First-principles data

With r2SCAN, we obtain for a sheet of SnGeS3 (+3% biaxial strain in its plane) an EA of 3.84 eV.
With LDA, we obtain for an isolated sheet of TaReS$_{2}$Se$_{2}$ (remark: doubtful) an EA of 4.79 eV.
Calculations on a sheet of TiSn3Se8 (+0.75% uniaxial strain in its plane, at right angles to a shortest lattice vector) with r2SCAN+D3(BJ) yield an EA of 5.89 eV.
Calculations on an isolated sheet of InGa$_{2}$TeSe$_{2}$ (uniaxially strained in-plane by +2%, normal to a shortest lattice vector) with r2SCAN (remark: doubtful) yield an EA of 3.96 eV.
Calculations on an isolated sheet of Sn$_{2}$SeTe (biaxial in-plane strain ε = +1.2%) with PBEsol yield an EA of 3.83 eV.
With HSE06, we obtain for an isolated sheet of indium trichloride (InCl$_{3}$) (with the lattice vectors of InBr$_{3}$) an EA of 4.42 eV.
With HSE12, we obtain for an isolated sheet of NbSe$_{2}$Cl$_{2}$ (uniaxially strained in-plane by +1%, normal to a shortest lattice vector) an EA of 3.67 eV.
With r2SCAN, we obtain for an isolated sheet of ScSb$_{3}$Se$_{4}$Te$_{2}$ (uniaxially strained in-plane by +2%, normal to a shortest lattice vector) (remark: doubtful) an EA of 4.77 eV.